Simulation summary

We ran DFT-r2SCAN on Ag substituting for Al (next to 6 Al and 8 Ru) in Ru2Al3 [I4/mmm] (1 in 15) and found that its unit-cell edge length a is 3.097 angstrom, its cell parameter along the c axis is 14.28 angstrom, its avg. dopant–NN distance (14 neighbors) is 2.822 angstrom and its relative change in volume per atom is 1.319 %. When an aluminum atom occupying a silicon lattice site (site 1 of 3) in Co2MoSi3 [R3m] (on 1 of 12 sublattice sites) is calculated with DFT-HSE06 (remark: doubtful: it includes the strain energy of another functional's geometry), the substitution energy E_sub is 0.63 eV.